Relaxed structures from a DFT study of the reaction SiH(NMe2)3 → SiH(NMe2)2* + NMe2* (dissociative adsorption) on bare β-Si3N4(0001)

They can include metastable forms, forms that only their symmetry keeps from distorting, and reference structures, such as a clean host or a free molecule. Many lattices were held, and may come from another functional. Learned potentials proposed many of the starting structures, and made any amorphous part.

A slab (6 C, 37 H, 63 N and 46 Si atoms), relaxed in r2SCAN+rVV10 with the first 60 atoms held:
152
Lattice="13.1581 0 0 -6.5791 11.3953 0 0 0 25" pbc="T T F"
H 10.907 0.976 6
H 6.859 1.361 6
H 1.971 1.461 6
H 4.328 4.775 6
H 0.28 5.159 6
H 8.55 5.26 6
H -2.251 8.573 6
H 6.859 8.958 6
H 1.971 9.058 6
H 4.546 1.866 6.36
H -0.657 2.727 6.36
H 9.268 3.005 6.359
H -2.033 5.664 6.36
H 5.922 6.525 6.36
H 2.69 6.803 6.359
H 4.546 9.463 6.36
H -0.657 10.323 6.36
H -3.89 10.602 6.359
N 8.772 0 7.197
Si 10.487 0.212 7.197
Si 7.731 1.378 7.197
Si 1.52 2.207 7.197
N -0.203 2.392 7.197
N 4.609 2.426 7.197
N 8.752 2.779 7.197
N 2.193 3.798 7.197
Si 3.908 4.011 7.197
Si 1.152 5.177 7.197
Si 8.099 6.006 7.197
N -1.97 6.225 7.197
N 6.376 6.19 7.197
N 2.173 6.577 7.197
N -4.386 7.597 7.197
Si -2.672 7.809 7.197
Si 7.731 8.975 7.197
Si 1.52 9.804 7.197
N -0.203 9.989 7.197
N 4.609 10.023 7.197
N -4.406 10.375 7.197
N 4.386 0 8.649
N 10.985 1.02 8.649
N 1.97 1.372 8.649
N 6.782 1.406 8.649
Si 5.059 1.591 8.649
Si -1.152 2.42 8.649
Si 9.251 3.586 8.649
N -2.193 3.798 8.649
N 4.406 4.818 8.649
N 0.203 5.205 8.649
N 8.549 5.171 8.649
Si -1.52 5.39 8.649
Si 5.427 6.218 8.649
Si 2.672 7.384 8.649
N 4.386 7.597 8.649
N -2.173 8.617 8.649
N 1.97 8.969 8.649
N 6.782 9.003 8.649
Si 5.059 9.188 8.649
Si -1.152 10.017 8.649
Si -3.908 11.183 8.649
N 8.773 0 10.126
Si 10.504 0.181 10.069
Si 7.745 1.403 10.065
Si 1.491 2.215 10.065
N -0.231 2.351 10.113
N 4.656 2.419 10.117
N 8.739 2.812 10.107
N 2.198 3.801 10.111
Si 3.928 3.991 10.074
Si 1.168 5.201 10.065
Si 8.079 5.995 10.121
N -1.924 6.215 10.106
N 6.353 6.152 10.113
N 2.157 6.618 10.113
N -4.374 7.596 10.134
Si -2.646 7.788 10.11
Si 7.752 8.985 10.056
Si 1.489 9.805 10.066
N -0.23 9.969 10.113
N 4.641 10.008 10.111
N -4.422 10.416 10.108
N 10.914 1.014 11.545
N 6.804 1.306 11.533
N 2.03 1.458 11.537
N 4.322 4.839 11.544
N 0.232 5.104 11.528
N 6.796 8.908 11.502
N 2.025 9.027 11.532
N 4.372 0.005 11.614
Si 5.073 1.582 11.638
Si -1.17 2.397 11.633
Si 9.25 3.609 11.616
N 10.967 3.778 11.59
N 8.607 5.217 11.592
Si -1.515 5.371 11.614
Si 2.678 7.398 11.632
N 4.386 7.583 11.598
N -2.224 8.635 11.582
Si 5.079 9.158 11.625
Si -1.176 10.013 11.625
Si -3.929 11.214 11.624
Si 5.449 6.208 11.654
Si -5.199 9.034 12.709
Si 7.956 1.418 12.759
Si 1.331 2.369 12.78
Si 3.879 3.782 12.784
Si 1.366 5.267 12.77
Si 1.351 9.943 12.773
Si 3.89 11.348 12.784
N -0.248 2.375 13.049
N 8.767 2.769 13.003
Si 7.998 6.025 13.008
N 6.372 6.133 13.031
N -1.894 6.21 12.988
N 2.151 6.638 13.045
Si -2.579 7.68 12.975
N -0.229 10.002 13.035
N 4.65 9.966 13.045
N -4.502 10.45 13.002
N 4.653 2.402 13.053
N -4.372 7.624 13.205
N 2.195 3.807 13.255
N 2.21 11.371 13.261
H -2.564 4.896 14.585
H 9.342 3.656 14.739
H -3.4 10.066 14.728
N 8.611 5.64 14.804
N -2.407 8.163 14.781
H -0.312 8.21 14.847
H -1.639 10.123 14.886
C 9.677 4.623 15.109
H -1.004 6.614 15.179
C -2.541 9.603 15.213
H 7.084 4.261 15.28
Si -4.006 7.348 15.407
C -1.116 7.68 15.359
H 6.601 5.955 15.463
H 8.022 8.275 15.543
C 7.412 5.245 15.621
H 9.812 4.591 16.19
H -2.628 9.622 16.303
H -1.097 7.918 16.423
H 7.706 5.2 16.672
H -1.944 5.909 17.096
N -3.674 7.134 17.098
H 7.789 8.296 17.593
C -2.663 6.346 17.783
C 8.561 7.697 18.075
H -3.123 5.527 18.358
H -2.11 6.97 18.501
H 8.064 6.904 18.656
H -4.061 8.34 18.788

A slab (6 C, 37 H, 63 N and 46 Si atoms), relaxed in r2SCAN+rVV10 with the first 60 atoms held:
152
Lattice="13.1581 0 0 -6.5791 11.3953 0 0 0 25" pbc="T T F"
H 10.907 0.976 6
H 6.859 1.361 6
H 1.971 1.461 6
H 4.328 4.775 6
H 0.28 5.159 6
H 8.55 5.26 6
H -2.251 8.573 6
H 6.859 8.958 6
H 1.971 9.058 6
H 4.546 1.866 6.36
H -0.657 2.727 6.36
H 9.268 3.005 6.359
H -2.033 5.664 6.36
H 5.922 6.525 6.36
H 2.69 6.803 6.359
H 4.546 9.463 6.36
H -0.657 10.323 6.36
H -3.89 10.602 6.359
N 8.772 0 7.197
Si 10.487 0.212 7.197
Si 7.731 1.378 7.197
Si 1.52 2.207 7.197
N -0.203 2.392 7.197
N 4.609 2.426 7.197
N 8.752 2.779 7.197
N 2.193 3.798 7.197
Si 3.908 4.011 7.197
Si 1.152 5.177 7.197
Si 8.099 6.006 7.197
N -1.97 6.225 7.197
N 6.376 6.19 7.197
N 2.173 6.577 7.197
N -4.386 7.597 7.197
Si -2.672 7.809 7.197
Si 7.731 8.975 7.197
Si 1.52 9.804 7.197
N -0.203 9.989 7.197
N 4.609 10.023 7.197
N -4.406 10.375 7.197
N 4.386 0 8.649
N 10.985 1.02 8.649
N 1.97 1.372 8.649
N 6.782 1.406 8.649
Si 5.059 1.591 8.649
Si -1.152 2.42 8.649
Si 9.251 3.586 8.649
N -2.193 3.798 8.649
N 4.406 4.818 8.649
N 0.203 5.205 8.649
N 8.549 5.171 8.649
Si -1.52 5.39 8.649
Si 5.427 6.218 8.649
Si 2.672 7.384 8.649
N 4.386 7.597 8.649
N -2.173 8.617 8.649
N 1.97 8.969 8.649
N 6.782 9.003 8.649
Si 5.059 9.188 8.649
Si -1.152 10.017 8.649
Si -3.908 11.183 8.649
N 8.776 0.003 10.131
Si 10.509 0.186 10.072
Si 7.748 1.408 10.067
Si 1.489 2.205 10.07
N -0.23 2.354 10.114
N 4.654 2.417 10.116
N 8.747 2.812 10.101
N 2.198 3.79 10.116
Si 3.927 3.989 10.073
Si 1.17 5.192 10.064
Si 8.072 5.981 10.142
N -1.919 6.22 10.114
N 6.349 6.154 10.11
N 2.156 6.61 10.107
Si -2.648 7.785 10.111
Si 7.751 8.98 10.054
Si 1.493 9.809 10.062
N -0.228 9.966 10.108
N 4.647 10.012 10.11
N -4.424 10.41 10.099
N -4.376 7.591 10.174
N 10.932 1.014 11.544
N 6.8 1.303 11.533
N 2.019 1.431 11.547
N 4.32 4.842 11.537
N 0.244 5.105 11.53
N 6.788 8.884 11.494
N 2.033 9.021 11.517
N 4.375 0.002 11.616
Si 5.074 1.583 11.635
Si -1.166 2.409 11.638
Si 9.267 3.604 11.615
N -2.176 3.804 11.598
N 8.579 5.198 11.613
Si -1.494 5.394 11.631
Si 5.436 6.224 11.643
Si 2.672 7.394 11.622
N 4.372 7.59 11.577
N -2.242 8.646 11.578
Si 5.067 9.158 11.622
Si -1.169 10.015 11.614
Si -3.922 11.19 11.611
Si 7.939 8.96 12.702
Si 7.958 1.39 12.762
Si 1.336 2.377 12.778
Si 3.886 3.791 12.783
Si 1.372 5.274 12.776
Si 1.365 9.919 12.768
Si 3.89 11.355 12.784
N 4.643 2.4 13.047
N 8.855 2.684 12.96
N 6.334 6.194 13.022
N -1.81 6.268 13.014
N 2.152 6.649 13.046
Si -2.512 7.722 12.997
N -0.216 9.966 13.01
N 4.658 9.972 13.041
N -4.443 10.342 12.965
N -0.242 2.383 13.053
Si 7.921 5.821 13.118
N 2.202 3.813 13.254
N 2.211 11.341 13.268
N 8.776 7.558 13.413
H -2.728 4.907 14.41
H -2.912 10.51 14.5
N 8.329 5.024 14.584
N -2.382 8.456 14.78
H 9.649 3.419 14.943
H -1.207 10.219 14.918
C 9.621 4.509 15.023
H 7.202 3.303 15.099
H 6.29 4.834 15.058
H -0.341 8.044 15.061
C -2.234 9.927 15.122
Si -4.143 8.081 15.151
H -4.952 9.305 15.217
C 7.249 4.383 15.318
H -1.398 6.664 15.398
C -1.287 7.74 15.512
H 9.791 4.774 16.071
H -2.48 10.042 16.183
H 7.419 4.492 16.398
H 6.787 8.251 16.541
H -1.311 8.042 16.561
N 8.735 7.419 16.678
H -2.645 6.404 17.206
H 6.853 6.632 17.248
C 7.372 7.595 17.187
C -3.627 6.636 17.605
H 9.031 5.691 17.847
H 7.409 8.04 18.19
H -3.504 7.198 18.541

A slab (6 C, 37 H, 63 N and 46 Si atoms), relaxed in r2SCAN+rVV10 with the first 60 atoms held:
152
Lattice="13.1581 0 0 -6.5791 11.3953 0 0 0 25" pbc="T T F"
H 10.907 0.976 6
H 6.859 1.361 6
H 1.971 1.461 6
H 4.328 4.775 6
H 0.28 5.159 6
H 8.55 5.26 6
H -2.251 8.573 6
H 6.859 8.958 6
H 1.971 9.058 6
H 4.546 1.866 6.36
H -0.657 2.727 6.36
H 9.269 3.005 6.359
H -2.033 5.664 6.36
H 5.922 6.525 6.36
H 2.689 6.803 6.359
H 4.546 9.463 6.36
H -0.657 10.323 6.36
H -3.89 10.602 6.359
N 8.772 0 7.197
Si 10.487 0.212 7.197
Si 7.731 1.379 7.197
Si 1.52 2.207 7.197
N -0.203 2.392 7.197
N 4.609 2.426 7.197
N 8.752 2.779 7.197
N 2.193 3.798 7.197
Si 3.908 4.011 7.197
Si 1.152 5.177 7.197
Si 8.099 6.006 7.197
N -1.97 6.225 7.197
N 6.376 6.191 7.197
N 2.173 6.577 7.197
N -4.386 7.597 7.197
Si -2.672 7.809 7.197
Si 7.731 8.975 7.197
Si 1.52 9.804 7.197
N -0.203 9.989 7.197
N 4.609 10.023 7.197
N -4.406 10.375 7.197
N 4.386 0 8.649
N 10.985 1.02 8.649
N 1.97 1.372 8.649
N 6.783 1.406 8.649
Si 5.059 1.591 8.649
Si -1.152 2.42 8.649
Si 9.251 3.586 8.649
N -2.193 3.799 8.649
N 4.406 4.818 8.649
N 0.203 5.205 8.649
N 8.549 5.171 8.649
Si -1.52 5.389 8.649
Si 5.427 6.218 8.649
Si 2.672 7.384 8.649
N 4.386 7.597 8.649
N -2.173 8.617 8.649
N 1.97 8.969 8.649
N 6.782 9.003 8.649
Si 5.059 9.188 8.649
Si -1.152 10.017 8.649
Si -3.908 11.183 8.649
N 8.772 0.01 10.119
Si 10.506 0.193 10.109
Si 7.749 1.405 10.064
Si 1.503 2.183 10.113
N -0.225 2.355 10.129
N 4.645 2.417 10.107
N 8.748 2.819 10.111
N 2.197 3.786 10.121
Si 3.919 3.982 10.059
Si 1.171 5.188 10.064
Si 8.072 6.017 10.063
N -1.935 6.207 10.115
N 6.353 6.166 10.106
N 2.149 6.613 10.11
N -4.393 7.608 10.13
Si -2.659 7.783 10.069
Si 7.727 9.015 10.096
Si 1.49 9.816 10.062
N -0.23 9.959 10.104
N 4.645 10.018 10.101
N -4.421 10.42 10.107
N 6.802 1.346 11.521
N 4.343 4.836 11.515
N 0.236 5.104 11.541
N 8.605 5.236 11.526
N -2.227 8.606 11.532
N 2.003 9.042 11.519
N 10.91 1.022 11.591
N 2.035 1.415 11.598
Si 5.079 1.578 11.617
Si -1.174 2.386 11.623
Si 9.245 3.612 11.626
N -2.184 3.79 11.637
Si -1.494 5.38 11.639
Si 5.406 6.219 11.613
Si 2.658 7.433 11.622
N 4.372 7.583 11.558
N 6.782 8.96 11.575
Si 5.011 9.182 11.624
Si -1.154 9.989 11.632
Si -3.867 11.176 11.618
N -2.163 11.391 11.573
Si 1.406 5.306 12.744
Si 7.928 1.475 12.769
Si 3.885 3.8 12.754
Si 7.907 6.137 12.775
Si -2.714 7.563 12.775
Si 1.348 9.983 12.769
Si 7.917 9.033 12.851
Si 10.482 0.092 12.995
N -0.201 2.23 13.038
Si 1.479 2.288 12.978
N 4.623 2.402 13.026
N 8.69 2.862 13.023
N 6.324 6.183 13.031
N 2.166 6.678 13.045
N -0.236 9.961 13.038
N 4.452 9.951 12.985
N -4.249 10.288 12.98
H 6.601 11.176 13.025
N -1.922 6.193 13.051
N 2.219 3.865 13.193
N 8.723 0.038 13.259
N 8.774 7.552 13.25
H 6.259 9.289 13.955
Si -0.119 0.627 14.188
H 11.093 3.008 14.232
N 11.167 0.886 14.57
N 1.495 1.59 14.687
H -3.739 11.353 14.689
C 10.819 2.282 14.989
C 6.71 9.362 14.982
H 3.555 1.533 15.101
H 7.677 8.85 15.148
C 2.686 0.886 15.237
H 9.748 2.352 15.163
H 0.353 3.317 15.242
H 4.254 10.356 15.438
N 6.74 10.735 15.392
H 5.96 8.742 15.508
C 1.181 2.719 15.623
C 10.63 0.005 15.66
H 9.551 0.159 15.719
H 2.062 3.351 15.739
H 11.354 2.492 15.922
H 2.528 0.692 16.298
H 11.082 0.291 16.609
H 0.916 2.303 16.597
C -6.237 10.825 16.821
H -5.276 10.395 17.144
H 0.315 0.468 17.161
H 6.13 10.286 17.371

A slab (6 C, 37 H, 63 N and 46 Si atoms), relaxed in r2SCAN+rVV10 with the first 60 atoms held:
152
Lattice="13.1581 0 0 -6.5791 11.3953 0 0 0 25" pbc="T T F"
H 10.907 0.976 6
H 6.859 1.361 6
H 1.971 1.461 6
H 4.328 4.775 6
H 0.28 5.159 6
H 8.55 5.26 6
H -2.251 8.573 6
H 6.859 8.958 6
H 1.971 9.058 6
H 4.546 1.866 6.36
H -0.657 2.727 6.36
H 9.268 3.005 6.359
H -2.033 5.664 6.36
H 5.922 6.525 6.36
H 2.69 6.803 6.359
H 4.546 9.463 6.36
H -0.657 10.323 6.36
H -3.89 10.602 6.359
N 8.772 0 7.197
Si 10.487 0.212 7.197
Si 7.731 1.378 7.197
Si 1.52 2.207 7.197
N -0.203 2.392 7.197
N 4.609 2.426 7.197
N 8.752 2.779 7.197
N 2.193 3.798 7.197
Si 3.908 4.011 7.197
Si 1.152 5.177 7.197
Si 8.099 6.006 7.197
N -1.97 6.225 7.197
N 6.376 6.19 7.197
N 2.173 6.577 7.197
N -4.386 7.597 7.197
Si -2.672 7.809 7.197
Si 7.731 8.975 7.197
Si 1.52 9.804 7.197
N -0.203 9.989 7.197
N 4.609 10.023 7.197
N -4.406 10.375 7.197
N 4.386 0 8.649
N 10.985 1.02 8.649
N 1.97 1.372 8.649
N 6.782 1.406 8.649
Si 5.059 1.591 8.649
Si -1.152 2.42 8.649
Si 9.251 3.586 8.649
N -2.193 3.798 8.649
N 4.406 4.818 8.649
N 0.203 5.205 8.649
N 8.549 5.171 8.649
Si -1.52 5.39 8.649
Si 5.427 6.218 8.649
Si 2.672 7.384 8.649
N 4.386 7.597 8.649
N -2.173 8.617 8.649
N 1.97 8.969 8.649
N 6.782 9.003 8.649
Si 5.059 9.188 8.649
Si -1.152 10.017 8.649
Si -3.908 11.183 8.649
N 8.772 0.01 10.119
Si 10.506 0.193 10.11
Si 7.749 1.405 10.064
Si 1.503 2.183 10.114
N -0.226 2.354 10.13
N 4.644 2.417 10.107
N 8.748 2.819 10.111
N 2.196 3.785 10.121
Si 3.919 3.981 10.059
Si 1.17 5.188 10.064
Si 8.072 6.017 10.064
N -1.935 6.207 10.115
N 6.353 6.166 10.106
N 2.149 6.612 10.11
N -4.393 7.609 10.131
Si -2.659 7.783 10.07
Si 7.727 9.015 10.096
Si 1.49 9.816 10.062
N -0.23 9.959 10.104
N 4.646 10.018 10.102
N -4.421 10.42 10.107
N 6.801 1.346 11.521
N 4.342 4.836 11.515
N 0.235 5.104 11.542
N 8.606 5.236 11.527
N -2.227 8.606 11.533
N 2.003 9.041 11.518
N 10.91 1.022 11.591
N 2.035 1.414 11.599
Si 5.078 1.578 11.617
Si -1.174 2.385 11.625
Si 9.245 3.611 11.627
N -2.184 3.79 11.638
Si -1.495 5.38 11.639
Si 5.406 6.218 11.614
Si 2.658 7.432 11.623
N 4.372 7.583 11.558
N 6.783 8.96 11.575
Si 5.011 9.183 11.627
Si -1.154 9.989 11.633
Si -3.867 11.177 11.618
N -2.163 11.391 11.573
Si 1.405 5.306 12.744
Si 7.927 1.475 12.769
Si 3.883 3.8 12.754
Si 7.906 6.136 12.775
Si -2.714 7.564 12.776
Si 7.922 9.031 12.846
Si 1.349 9.982 12.769
Si 10.482 0.092 12.996
N -0.203 2.227 13.041
Si 1.478 2.286 12.98
N 4.621 2.401 13.026
N 8.689 2.863 13.023
N 6.324 6.183 13.031
N 2.165 6.678 13.045
N -0.235 9.958 13.038
N 4.451 9.952 12.987
N -4.247 10.287 12.98
H 6.602 11.17 13.042
N -1.923 6.192 13.051
N 2.217 3.864 13.193
N 8.722 0.038 13.258
N 8.774 7.552 13.252
H 6.285 9.282 13.988
Si -0.12 0.628 14.2
H 11.089 3.01 14.233
N 11.163 0.887 14.571
N 1.495 1.592 14.689
H -3.733 11.36 14.687
C 10.815 2.284 14.99
C 6.716 9.369 15.022
H 3.554 1.54 15.114
C 2.686 0.888 15.24
H 9.744 2.354 15.164
H 0.349 3.316 15.245
H 7.684 8.865 15.196
H 4.244 10.357 15.436
N 6.736 10.748 15.418
H 5.962 8.755 15.549
C 1.18 2.721 15.624
C 10.621 0.006 15.659
H 9.543 0.163 15.716
H 2.059 3.358 15.737
H 11.35 2.495 15.923
H 2.523 0.685 16.299
H 11.071 0.289 16.61
H 0.92 2.306 16.6
C -6.258 10.854 16.849
H 0.272 0.499 17.18
H -5.293 10.443 17.187
H 6.112 10.307 17.395

A slab (6 C, 37 H, 63 N and 46 Si atoms), relaxed in r2SCAN+rVV10 with the first 60 atoms held:
152
Lattice="13.1581 0 0 -6.5791 11.3953 0 0 0 25" pbc="T T F"
H 10.907 0.976 6
H 6.859 1.361 6
H 1.971 1.461 6
H 4.328 4.775 6
H 0.28 5.159 6
H 8.55 5.26 6
H -2.251 8.573 6
H 6.859 8.958 6
H 1.971 9.058 6
H 4.546 1.866 6.36
H -0.657 2.727 6.36
H 9.269 3.005 6.359
H -2.033 5.664 6.36
H 5.922 6.525 6.36
H 2.689 6.803 6.359
H 4.546 9.463 6.36
H -0.657 10.323 6.36
H -3.89 10.602 6.359
N 8.772 0 7.197
Si 10.487 0.212 7.197
Si 7.731 1.379 7.197
Si 1.52 2.207 7.197
N -0.203 2.392 7.197
N 4.609 2.426 7.197
N 8.752 2.779 7.197
N 2.193 3.798 7.197
Si 3.908 4.011 7.197
Si 1.152 5.177 7.197
Si 8.099 6.006 7.197
N -1.97 6.225 7.197
N 6.376 6.191 7.197
N 2.173 6.577 7.197
N -4.386 7.597 7.197
Si -2.672 7.809 7.197
Si 7.731 8.975 7.197
Si 1.52 9.804 7.197
N -0.203 9.989 7.197
N 4.609 10.023 7.197
N -4.406 10.375 7.197
N 4.386 0 8.649
N 10.985 1.02 8.649
N 1.97 1.372 8.649
N 6.783 1.406 8.649
Si 5.059 1.591 8.649
Si -1.152 2.42 8.649
Si 9.251 3.586 8.649
N -2.193 3.799 8.649
N 4.406 4.818 8.649
N 0.203 5.205 8.649
N 8.549 5.171 8.649
Si -1.52 5.389 8.649
Si 5.427 6.218 8.649
Si 2.672 7.384 8.649
N 4.386 7.597 8.649
N -2.173 8.617 8.649
N 1.97 8.969 8.649
N 6.782 9.003 8.649
Si 5.059 9.188 8.649
Si -1.152 10.017 8.649
Si -3.908 11.183 8.649
Si 10.516 0.198 10.123
Si 7.757 1.384 10.056
Si 1.489 2.204 10.069
N -0.226 2.369 10.1
N 4.641 2.406 10.111
N 8.743 2.813 10.104
N 2.198 3.797 10.135
Si 3.93 3.974 10.069
Si 1.167 5.198 10.058
Si 8.075 6.017 10.063
N -1.933 6.218 10.112
N 6.353 6.161 10.109
N 2.163 6.604 10.09
N -4.392 7.612 10.132
Si -2.652 7.793 10.078
Si 7.738 9.013 10.075
Si 1.505 9.797 10.119
N -0.222 9.949 10.114
N 4.651 10.007 10.13
N -4.421 10.417 10.115
N 2.214 11.394 10.111
N 6.808 1.325 11.503
N 2.031 1.417 11.531
N 4.365 4.799 11.542
N 0.224 5.121 11.514
N 8.609 5.252 11.528
N -2.248 8.633 11.549
N 11.019 0.967 11.607
Si 5.097 1.559 11.625
Si -1.166 2.414 11.617
Si 9.234 3.613 11.619
N 10.95 3.792 11.578
Si -1.505 5.366 11.627
Si 5.419 6.186 11.623
Si 2.657 7.395 11.59
N 4.387 7.567 11.575
N 2.032 9.012 11.591
N 6.794 8.955 11.566
Si 5.045 9.145 11.604
Si -3.881 11.197 11.631
N -2.176 11.378 11.596
Si -1.116 10.002 11.665
Si 7.973 1.453 12.72
Si 1.386 5.172 12.735
Si 1.381 2.348 12.776
Si 3.919 3.747 12.79
Si 7.928 6.157 12.779
Si -2.675 7.569 12.789
Si -5.172 9.053 12.775
N 2.237 6.504 12.95
N 4.672 2.361 13.048
N -0.188 2.542 12.982
N 8.687 2.864 13.007
N -1.927 6.176 13.047
N 6.345 6.203 13.038
N -0.201 9.916 13.048
Si 1.428 9.87 13.002
N -4.394 10.425 13.045
N 8.8 0.051 13.125
Si 10.561 0.2 13.104
N 4.526 9.933 13.078
N 2.249 3.764 13.268
N -4.365 7.592 13.259
H 4.089 7.592 14.129
H 6.427 11.211 14.408
Si 4.003 9.002 14.472
N 11.126 0.778 14.617
H 1.751 7.227 14.696
N 2.164 9.31 14.693
C 12.49 0.514 15.067
H -0.093 1.444 15.087
H 9.524 2.075 15.098
H 11.105 2.842 15.092
H 6.09 7.633 15.224
C 10.572 1.916 15.343
C 1.527 8.094 15.306
H 0.448 8.263 15.34
H 0.722 10.666 15.462
H 2.392 11.295 15.514
C 1.77 10.419 15.648
N 4.792 9.127 15.976
H 12.483 0.101 16.079
C 5.982 8.288 16.096
H 6.89 8.905 16.188
H 1.919 7.97 16.318
H 10.674 1.738 16.422
H 1.87 10.037 16.663
H 5.92 7.642 16.982
H 3.955 10.786 16.975
C 4.52 9.88 17.184
H 5.46 10.186 17.658
H 3.967 9.279 17.922

A slab (6 C, 37 H, 63 N and 46 Si atoms), relaxed in r2SCAN+rVV10 with the first 60 atoms held:
152
Lattice="13.1581 0 0 -6.5791 11.3953 0 0 0 25" pbc="T T F"
H 10.907 0.976 6
H 6.859 1.361 6
H 1.971 1.461 6
H 4.328 4.775 6
H 0.28 5.159 6
H 8.55 5.26 6
H -2.251 8.573 6
H 6.859 8.958 6
H 1.971 9.058 6
H 4.546 1.866 6.36
H -0.657 2.727 6.36
H 9.269 3.005 6.359
H -2.033 5.664 6.36
H 5.922 6.525 6.36
H 2.689 6.803 6.359
H 4.546 9.463 6.36
H -0.657 10.323 6.36
H -3.89 10.602 6.359
N 8.772 0 7.197
Si 10.487 0.212 7.197
Si 7.731 1.379 7.197
Si 1.52 2.207 7.197
N -0.203 2.392 7.197
N 4.609 2.426 7.197
N 8.752 2.779 7.197
N 2.193 3.798 7.197
Si 3.908 4.011 7.197
Si 1.152 5.177 7.197
Si 8.099 6.006 7.197
N -1.97 6.225 7.197
N 6.376 6.191 7.197
N 2.173 6.577 7.197
N -4.386 7.597 7.197
Si -2.672 7.809 7.197
Si 7.731 8.975 7.197
Si 1.52 9.804 7.197
N -0.203 9.989 7.197
N 4.609 10.023 7.197
N -4.406 10.375 7.197
N 4.386 0 8.649
N 10.985 1.02 8.649
N 1.97 1.372 8.649
N 6.783 1.406 8.649
Si 5.059 1.591 8.649
Si -1.152 2.42 8.649
Si 9.251 3.586 8.649
N -2.193 3.799 8.649
N 4.406 4.818 8.649
N 0.203 5.205 8.649
N 8.549 5.171 8.649
Si -1.52 5.389 8.649
Si 5.427 6.218 8.649
Si 2.672 7.384 8.649
N 4.386 7.597 8.649
N -2.173 8.617 8.649
N 1.97 8.969 8.649
N 6.782 9.003 8.649
Si 5.059 9.188 8.649
Si -1.152 10.017 8.649
Si -3.908 11.183 8.649
N 8.793 -0.001 10.111
Si 10.516 0.198 10.123
Si 7.756 1.385 10.055
Si 1.489 2.205 10.069
N -0.226 2.369 10.1
N 4.641 2.406 10.111
N 8.742 2.813 10.104
N 2.198 3.797 10.134
Si 3.93 3.974 10.069
Si 1.167 5.198 10.058
Si 8.074 6.017 10.063
N -1.933 6.218 10.112
N 6.353 6.161 10.109
N 2.164 6.604 10.09
N -4.392 7.612 10.131
Si -2.653 7.793 10.077
Si 7.738 9.013 10.075
Si 1.504 9.797 10.119
N -0.222 9.95 10.114
N 4.651 10.008 10.13
N -4.421 10.417 10.115
N 6.807 1.325 11.502
N 2.031 1.418 11.531
N 4.365 4.8 11.542
N 0.224 5.122 11.514
N 8.608 5.252 11.529
N -2.249 8.633 11.548
N 11.019 0.967 11.608
Si 5.096 1.559 11.624
Si -1.166 2.415 11.616
Si 9.233 3.614 11.62
N 10.95 3.792 11.578
Si -1.505 5.367 11.627
Si 5.419 6.187 11.624
Si 2.657 7.395 11.589
N 4.387 7.568 11.576
N 2.031 9.012 11.59
N 6.793 8.957 11.566
Si 5.044 9.147 11.606
Si -3.882 11.197 11.631
N -2.177 11.378 11.595
Si -1.118 10.002 11.664
Si 7.971 1.453 12.719
Si 1.386 5.173 12.735
Si 1.381 2.35 12.775
Si 3.92 3.748 12.791
Si 7.928 6.158 12.78
Si -2.675 7.57 12.788
Si -5.173 9.054 12.776
N 2.237 6.504 12.95
N 4.672 2.361 13.048
N -0.188 2.543 12.981
N 8.687 2.864 13.008
N -1.927 6.177 13.046
N 6.344 6.204 13.039
N -0.203 9.914 13.047
Si 1.426 9.869 13
N -4.395 10.426 13.046
N 8.797 0.05 13.124
Si 10.558 0.201 13.104
N 4.524 9.935 13.081
N 2.249 3.765 13.267
N -4.365 7.593 13.258
H 4.095 7.593 14.134
H 6.432 11.239 14.395
Si 4.002 9.003 14.475
N 11.119 0.78 14.62
H 1.771 7.22 14.702
N 2.159 9.309 14.688
C 12.489 0.53 15.063
H -0.108 1.467 15.088
H 9.506 2.06 15.114
H 11.078 2.847 15.078
C 10.56 1.916 15.344
H 5.984 7.509 15.348
C 1.527 8.09 15.3
H 0.446 8.245 15.315
H 0.709 10.658 15.454
H 2.375 11.296 15.509
C 1.759 10.416 15.643
N 4.765 9.116 15.995
H 12.492 0.107 16.07
C 5.865 8.177 16.208
H 1.905 7.98 16.319
H 10.681 1.748 16.423
H 6.811 8.716 16.365
H 1.861 10.036 16.658
H 3.97 10.834 16.924
H 5.681 7.553 17.093
C 4.504 9.92 17.172
H 5.449 10.21 17.649
H 3.924 9.361 17.922
